Relaxed structures from a DFT study of Mg on Al's site at the Al core of the 90° Shockley partial in AlAs (F-43m)

They can include metastable forms and reference structures, such as a clean host or a free molecule. Learned potentials proposed many of the starting structures, and made any amorphous part.

The defect in the dipole's cell (Al287As288Mg, net moment 1 μB), relaxed in r2SCAN:
576
Lattice="19.6482 -19.728 0.0167 22.0094 19.728 -0.0284 0 0 16.0645" pbc="T T T"
As 10.989 -10.279 0.018
As 17.98 -10.267 0.008
Al 20.305 -9.451 0.008
Al 27.212 -9.447 0.002
As 20.337 -6.986 0.016
As 27.228 -6.994 0.015
Al 8.598 -6.166 0.011
Al 22.66 -6.163 0.015
Al 29.538 -6.201 0.034
As 8.506 -3.716 0.011
As 22.787 -3.698 0.018
As 29.6 -3.738 0.031
Al 18.178 -2.867 0.005
Al 25.116 -2.865 0.016
Al 7.981 0.415 0.021
Al 20.862 0.425 -0.005
As 35.486 2.83 -0.006
As 21.185 2.874 0.011
As 14.423 3.066 0.017
Al 23.523 3.708 0.012
Al 16.705 3.794 0.036
As 30.652 6.11 0.028
As 16.767 6.229 0.026
As 23.632 6.167 0.009
Al 12.165 7.029 0.011
Al 19.065 7.022 0.016
Al 25.965 6.976 0.012
Al 32.991 6.959 -0.003
As 25.994 9.441 0.001
As 12.156 9.46 0.011
As 19.075 9.471 0.011
Al 14.466 10.232 0.031
Al 21.375 10.294 0.001
Al 28.322 10.257 0.008
As 28.288 12.722 -0.009
As 21.33 12.753 -0.011
Al 16.726 13.495 -0.01
Al 23.638 13.574 -0.015
Al 30.638 3.627 0.083
As 14.439 12.668 0.059
Al 31.924 -3.021 0.198
Al 13.947 0.696 0.352
As 32.494 -0.613 0.654
Al 11.633 0.612 1.515
As 34.778 -0.617 1.724
As 12.266 -3.623 1.902
Al 39.353 0.435 1.938
As 22.038 19.314 1.93
As 16.997 -16.84 1.996
Al 19.313 -16.015 1.996
As 19.188 -13.556 2.006
As 26.076 -13.522 1.99
Al 14.483 -12.761 2.012
Al 21.502 -12.739 2.004
As 14.475 -10.275 2.008
As 21.458 -10.278 2.012
As 28.335 -10.254 2.014
Al 23.768 -9.453 2.011
Al 30.646 -9.49 2.029
Al 9.826 -9.422 2.032
Al 16.81 -9.442 2.016
As 30.633 -7.061 2.037
As 16.842 -6.966 2.02
As 23.792 -6.993 2.019
As 9.837 -6.93 2.018
Al 19.185 -6.155 2.021
Al 26.101 -6.168 2.022
Al 12.19 -6.098 1.971
As 5.034 -3.681 2.018
As 19.307 -3.688 2.025
As 26.205 -3.709 2.024
Al 35.155 -3.045 1.994
Al 21.658 -2.862 2.021
Al 28.521 -2.905 2.045
Al 7.357 -2.803 2.04
Al 14.686 -2.826 2.006
As 28.863 -0.451 1.992
As 21.993 -0.41 2.001
Al 4.65 0.42 2.025
Al 24.367 0.419 1.972
As 4.243 2.867 1.986
As 17.775 2.877 2.03
As 24.69 2.871 2.008
As 10.984 2.958 1.971
Al 34.2 3.582 2.005
Al 20.078 3.711 2.029
Al 27.067 3.663 2.024
Al 6.503 3.76 1.954
Al 13.245 3.826 2.009
As 27.141 6.137 2.014
As 34.158 6.079 1.994
As 20.184 6.169 2.022
As 13.303 6.257 2.027
Al 29.488 6.944 2.047
Al 8.715 7.039 1.977
Al 15.612 7.011 2.033
Al 22.494 7 2.019
As 15.617 9.45 2.039
As 29.513 9.432 2.016
As 22.523 9.463 2.01
Al 17.913 10.268 2.019
Al 24.841 10.285 2.008
As 17.871 12.719 2.012
As 24.809 12.751 1.996
Al 20.161 13.558 1.997
Al 27.13 13.582 2
As 20.046 16.016 1.975
Al 22.334 16.856 1.969
Al 32.938 -6.317 2.105
As 7.013 -0.351 2.126
As 15.256 -0.424 2.089
Al 17.528 0.42 2.054
As 31.775 2.792 2.123
As 32.913 -3.899 2.211
Al 31.151 0.404 2.408
As 11.847 -0.415 3.76
Al 11.194 -2.78 3.949
As 38.141 -0.415 3.89
Al 35.745 0.409 3.867
As 20.454 -16.85 4.01
Al 22.753 -16.021 4.012
As 15.685 -13.565 4.016
As 22.639 -13.565 4.017
Al 18.013 -12.739 4.015
Al 24.936 -12.736 4.015
As 10.993 -10.293 4.03
As 17.98 -10.272 4.02
As 24.891 -10.284 4.024
Al 20.306 -9.454 4.022
Al 27.189 -9.465 4.023
Al 13.316 -9.419 4.019
As 20.336 -6.99 4.026
As 27.187 -7.028 4.033
As 13.336 -6.932 4.009
Al 29.495 -6.272 4.042
Al 22.658 -6.164 4.028
Al 15.689 -6.126 4.036
Al 8.681 -6.025 4.024
As 29.511 -3.855 4.049
As 36.285 -3.762 4.034
As 22.777 -3.703 4.028
As 8.713 -3.504 4.021
Al 3.79 -2.88 4.009
Al 18.172 -2.853 4.041
Al 25.104 -2.87 4.034
As 3.439 -0.428 3.978
As 25.412 -0.419 4.008
Al 1.126 0.423 3.973
Al 20.896 0.419 4.046
Al 27.763 0.375 4.032
As 28.213 2.827 4.05
As 14.338 2.873 3.988
As 21.209 2.872 4.03
As 35.46 2.854 3.992
As 7.571 3.019 3.987
Al 16.633 3.7 4.028
Al 23.543 3.703 4.022
Al 37.803 3.697 3.973
Al 9.862 3.817 3.973
As 16.728 6.157 4.033
As 23.651 6.17 4.02
As 9.86 6.256 3.977
Al 32.991 6.943 4.012
Al 12.156 7.041 4.025
Al 19.031 6.98 4.026
Al 25.983 6.992 4.019
As 19.055 9.436 4.022
As 12.15 9.474 4.029
As 26.023 9.466 4.011
Al 21.357 10.271 4.016
Al 28.354 10.305 4.016
As 21.314 12.731 4.005
As 28.359 12.795 4
Al 16.719 13.512 4.026
Al 23.619 13.555 3.999
As 23.497 16.013 3.981
Al 18.881 16.858 3.971
As 15.789 -3.654 4.055
As 18.549 -0.409 4.103
Al 14.114 0.403 4.088
Al 30.623 3.601 4.138
As 30.651 6.091 4.073
Al 14.465 10.226 4.053
As 14.446 12.656 4.087
Al 31.765 -3.017 4.198
Al 8.058 0.618 4.204
As 31.447 -0.636 4.575
Al 10.36 0.621 5.358
As 34.885 -0.47 5.942
Al 39.306 0.421 5.922
As 10.984 2.946 5.941
As 16.97 -16.85 6.015
Al 19.292 -16.024 6.021
As 19.176 -13.563 6.029
As 26.071 -13.524 6.038
Al 14.514 -12.731 6.029
Al 21.491 -12.744 6.031
As 14.49 -10.256 6.027
As 21.448 -10.283 6.035
As 28.338 -10.256 6.029
Al 23.758 -9.461 6.036
Al 30.644 -9.473 6.049
Al 9.827 -9.425 6.034
Al 16.823 -9.44 6.032
As 16.855 -6.973 6.036
As 23.775 -7.004 6.041
As 9.837 -6.931 6.027
Al 19.193 -6.161 6.038
Al 26.083 -6.188 6.044
Al 12.18 -6.079 6.03
As 5.004 -3.714 6.006
As 19.315 -3.7 6.043
As 26.168 -3.741 6.049
As 12.239 -3.591 6.041
Al 21.66 -2.871 6.04
Al 28.466 -2.912 6.036
Al 35.131 -2.934 6.031
Al 7.314 -2.823 5.999
As 28.912 -0.529 5.964
As 6.744 -0.423 6.01
Al 4.477 0.41 6.018
Al 24.327 0.425 6.029
As 4.225 2.872 6.009
As 17.747 2.866 6.038
As 24.674 2.877 6.037
Al 13.265 3.743 5.989
Al 20.064 3.694 6.032
Al 27.037 3.691 6.036
Al 34.27 3.676 6.039
Al 6.492 3.757 6.018
As 34.201 6.144 6.017
As 13.294 6.192 6.012
As 20.174 6.156 6.031
As 27.13 6.159 6.033
Al 8.714 7.031 5.991
Al 15.596 6.984 6.038
Al 22.488 6.986 6.026
As 22.517 9.448 6.021
As 29.509 9.445 6.029
Al 17.908 10.246 6.029
Al 24.835 10.269 6.017
As 17.873 12.695 6.022
As 24.797 12.731 6.004
Al 20.155 13.556 6.009
Al 27.116 13.558 5.999
As 20.036 16.018 5.985
Al 22.322 16.856 5.983
As 22.011 19.316 5.951
As 30.637 -7.04 6.058
Al 32.94 -6.274 6.106
Al 14.642 -2.797 6.081
As 21.994 -0.421 6.052
Al 17.359 0.423 6.104
Al 29.475 6.963 6.057
As 15.609 9.428 6.056
As 32.911 -3.843 6.171
As 14.978 -0.35 6.237
As 31.941 2.805 6.155
Al 32.623 0.418 6.385
As 10.2 -0.414 7.62
Al 10.821 -2.787 7.935
Al 27.803 0.394 7.932
Al 35.998 0.403 7.902
Al 9.883 3.791 7.938
As 20.457 -16.854 8.032
Al 22.76 -16.027 8.04
As 15.688 -13.558 8.04
As 22.648 -13.567 8.041
Al 18.014 -12.734 8.041
Al 24.944 -12.724 8.049
As 10.987 -10.287 8.045
As 17.977 -10.269 8.044
As 24.906 -10.27 8.047
Al 20.302 -9.453 8.045
Al 27.209 -9.45 8.042
Al 13.315 -9.429 8.039
As 27.224 -6.999 8.048
As 13.346 -6.945 8.032
Al 8.605 -6.152 8.032
Al 22.652 -6.166 8.05
Al 15.698 -6.146 8.049
As 36.285 -3.791 8.017
As 8.514 -3.695 8.015
Al 3.802 -2.878 8.016
Al 25.088 -2.863 8.043
As 25.433 -0.415 8.033
As 38.301 -0.43 7.979
Al 1.112 0.416 8.021
Al 7.917 0.38 7.97
Al 20.859 0.419 8.048
As 28.209 2.841 8.033
As 35.486 2.834 8.034
As 7.647 2.857 7.981
As 21.185 2.869 8.047
As 14.398 3.005 8.021
Al 23.522 3.703 8.042
Al 37.808 3.708 8.01
Al 16.683 3.759 8.039
As 9.856 6.229 7.988
As 16.752 6.2 8.046
As 23.632 6.164 8.039
Al 32.984 6.948 8.025
Al 12.158 7.012 8.01
Al 19.051 7.003 8.038
Al 25.965 6.978 8.041
As 12.153 9.446 8.024
As 25.996 9.442 8.03
As 19.065 9.454 8.039
Al 21.366 10.28 8.027
Al 28.325 10.259 8.036
As 21.319 12.739 8.017
As 28.294 12.726 8.013
Al 16.72 13.493 8.026
Al 23.625 13.56 8.01
As 23.504 16.02 7.99
Al 18.891 16.833 8.003
As 20.33 -6.989 8.051
Al 29.531 -6.197 8.061
As 15.812 -3.681 8.063
As 22.766 -3.704 8.055
As 29.589 -3.742 8.055
Al 18.181 -2.874 8.06
As 3.448 -0.426 8.063
As 18.522 -0.426 8.076
Al 30.614 3.594 8.114
As 30.647 6.087 8.06
Al 14.457 10.236 8.06
As 14.429 12.678 8.1
Al 31.904 -3.01 8.233
Al 13.89 0.623 8.299
As 32.458 -0.602 8.714
Al 11.534 0.623 9.376
As 34.761 -0.611 9.762
As 12.187 -3.527 9.949
As 10.998 2.983 9.931
As 16.998 -16.841 10.036
Al 19.312 -16.015 10.042
As 19.186 -13.558 10.045
As 26.099 -13.576 10.04
Al 14.477 -12.767 10.047
Al 21.499 -12.74 10.047
As 14.471 -10.281 10.048
As 21.456 -10.281 10.049
As 28.342 -10.281 10.044
Al 30.651 -9.507 10.048
As 9.831 -6.936 10.04
Al 12.163 -6.04 10.007
As 5 -3.705 10.031
As 26.184 -3.721 10.048
Al 35.144 -3.037 10.033
Al 7.32 -2.866 10.037
As 28.794 -0.464 9.984
Al 4.637 0.413 10.049
Al 24.291 0.429 10.026
Al 39.36 0.435 9.997
As 4.281 2.863 10.024
Al 34.195 3.575 10.039
Al 6.573 3.693 10.008
Al 27.048 3.676 10.048
Al 13.243 3.86 9.97
As 34.149 6.073 10.027
As 20.173 6.161 10.049
As 13.302 6.28 10.039
Al 8.732 7.006 10.01
Al 15.614 7.016 10.047
Al 22.486 6.992 10.046
As 29.51 9.427 10.045
As 22.516 9.454 10.039
Al 17.915 10.265 10.047
Al 24.833 10.274 10.036
As 17.873 12.715 10.043
As 24.796 12.738 10.022
Al 20.163 13.552 10.028
Al 27.116 13.56 10.019
As 20.05 16.009 10.01
Al 22.336 16.849 10.004
As 22.032 19.307 10.01
Al 16.808 -9.451 10.054
Al 23.765 -9.456 10.053
Al 9.825 -9.427 10.054
As 30.638 -7.078 10.052
As 16.842 -6.978 10.066
As 23.787 -6.998 10.054
Al 32.929 -6.293 10.147
Al 19.182 -6.166 10.062
Al 26.095 -6.18 10.052
As 19.302 -3.7 10.077
Al 21.646 -2.869 10.062
Al 28.493 -2.923 10.054
Al 14.635 -2.843 10.058
As 7.006 -0.413 10.085
As 15.143 -0.419 10.138
As 21.946 -0.415 10.07
Al 17.47 0.423 10.109
As 17.747 2.874 10.058
As 24.672 2.875 10.052
Al 20.063 3.703 10.056
As 27.131 6.145 10.05
Al 29.483 6.939 10.071
As 15.618 9.453 10.063
As 31.759 2.769 10.17
As 32.884 -3.859 10.272
Al 31.046 0.397 10.457
As 10.846 -0.289 11.663
As 38.139 -0.418 11.934
Al 35.754 0.415 11.883
As 20.479 -16.851 12.044
Al 22.784 -16.031 12.046
As 15.684 -13.566 12.049
Al 24.953 -12.76 12.048
Al 13.306 -9.407 12.046
As 13.318 -6.909 12.031
As 29.479 -3.916 12.047
As 8.593 -3.631 12.037
Al 3.806 -2.887 12.043
Al 10.942 -2.746 11.953
As 3.499 -0.432 12.036
As 25.373 -0.423 12.04
Al 1.169 0.424 12.024
Al 27.686 0.407 11.957
Al 8.308 0.462 11.992
As 7.728 2.875 12.017
As 35.464 2.857 12.024
As 14.3 3.015 12.026
Al 37.806 3.699 12.007
Al 9.973 3.78 12.008
As 9.886 6.223 12.015
Al 32.988 6.945 12.042
As 26.004 9.455 12.045
Al 21.362 10.274 12.048
Al 28.335 10.278 12.046
As 21.321 12.733 12.037
As 28.319 12.755 12.029
Al 23.626 13.556 12.031
As 23.51 16.015 12.014
Al 18.889 16.856 12.004
As 22.651 -13.575 12.051
Al 18.011 -12.741 12.05
As 10.987 -10.291 12.06
As 17.98 -10.277 12.055
As 24.896 -10.306 12.055
Al 20.304 -9.459 12.056
Al 27.193 -9.493 12.052
As 27.182 -7.055 12.059
As 20.338 -6.997 12.061
Al 29.497 -6.332 12.062
Al 22.657 -6.168 12.06
Al 8.637 -6.112 12.05
Al 15.678 -6.129 12.072
As 36.29 -3.763 12.061
As 15.765 -3.654 12.094
As 22.775 -3.709 12.062
Al 18.154 -2.861 12.082
Al 25.096 -2.879 12.054
Al 20.856 0.424 12.1
Al 14.118 0.605 12.064
As 28.202 2.834 12.077
As 21.187 2.873 12.066
Al 16.644 3.739 12.052
Al 23.524 3.708 12.057
As 30.645 6.097 12.105
As 16.73 6.186 12.06
As 23.636 6.17 12.055
Al 12.167 7.05 12.053
Al 19.039 6.989 12.055
Al 25.968 6.986 12.053
As 19.061 9.443 12.052
As 12.153 9.479 12.056
Al 14.471 10.227 12.079
As 14.451 12.658 12.112
Al 16.725 13.511 12.056
As 18.495 -0.409 12.15
Al 30.618 3.613 12.168
Al 31.694 -3.043 12.278
As 31.174 -0.625 12.796
As 28.878 -0.614 13.835
As 34.831 -0.477 13.922
As 16.979 -16.849 14.043
Al 19.303 -16.025 14.047
As 14.489 -10.252 14.048
Al 12.152 -6.052 14.042
As 12.144 -3.541 14.024
Al 28.466 -3.034 14.05
Al 7.337 -2.855 14.047
Al 35.129 -2.94 14.049
As 7.043 -0.396 13.971
Al 4.673 0.414 14.002
Al 39.321 0.425 13.952
As 4.291 2.863 14.027
As 11.043 3 14.039
Al 6.581 3.694 14.031
As 34.2 6.154 14.049
Al 8.739 7.011 14.028
As 24.802 12.739 14.041
Al 20.169 13.564 14.041
Al 27.122 13.56 14.039
As 20.053 16.025 14.015
Al 22.342 16.86 14.018
As 22.032 19.318 13.984
As 19.178 -13.565 14.058
As 26.107 -13.573 14.05
Al 14.515 -12.726 14.057
Al 21.494 -12.748 14.057
As 21.449 -10.288 14.065
As 28.346 -10.273 14.061
Al 23.759 -9.465 14.058
Al 30.651 -9.485 14.088
Al 9.824 -9.432 14.07
Al 16.823 -9.441 14.061
As 30.639 -7.051 14.093
As 16.858 -6.975 14.062
As 23.775 -7.01 14.069
As 9.823 -6.943 14.062
Al 32.944 -6.292 14.132
Al 19.196 -6.164 14.068
Al 26.084 -6.21 14.07
As 26.152 -3.758 14.071
As 5.016 -3.703 14.051
As 19.323 -3.704 14.07
Al 21.667 -2.871 14.073
Al 14.562 -2.811 14.088
As 22.003 -0.421 14.08
Al 24.334 0.434 14.066
Mg 11.491 0.492 14.075
Al 17.297 0.462 14.118
As 17.722 2.892 14.072
As 24.668 2.883 14.068
Al 20.056 3.703 14.068
Al 27.028 3.693 14.064
Al 34.28 3.688 14.068
Al 13.269 3.861 14.088
As 20.169 6.164 14.067
As 27.126 6.158 14.066
As 13.322 6.282 14.061
Al 15.629 7.022 14.079
Al 22.485 6.992 14.063
Al 29.471 6.968 14.09
As 29.503 9.445 14.062
As 15.627 9.456 14.086
As 22.518 9.455 14.057
Al 17.925 10.263 14.062
Al 24.836 10.274 14.054
As 17.887 12.708 14.053
As 32.911 -3.856 14.199
As 14.791 -0.32 14.225
As 31.947 2.83 14.183
Al 32.607 0.446 14.456
Al 35.968 0.393 15.9
As 20.473 -16.854 16.049
Al 22.776 -16.032 16.049
Al 24.95 -12.723 16.044
As 13.345 -6.944 16.029
As 36.289 -3.788 16.036
As 15.804 -3.668 16.049
As 10.215 -0.515 16.007
As 3.555 -0.405 16.038
As 25.543 -0.418 16.012
As 38.279 -0.429 15.986
Al 1.18 0.42 16.023
Al 27.939 0.41 15.996
As 28.241 2.854 16.047
Al 37.81 3.707 16.035
Al 9.926 3.803 16.027
As 9.866 6.24 16.046
As 23.527 16.036 16.031
Al 18.894 16.836 16.026
As 15.688 -13.557 16.067
As 22.656 -13.57 16.059
Al 18.015 -12.733 16.069
As 24.909 -10.268 16.062
Al 13.318 -9.426 16.057
Al 15.695 -6.138 16.063
Al 3.83 -2.865 16.064
Al 10.829 -2.858 16.053
As 18.515 -0.417 16.056
As 7.678 2.879 16.052
